First-principles data

## TaBiV2O10 in Pm, at 4 GPa
PBE results
volume: 14 Å3/atom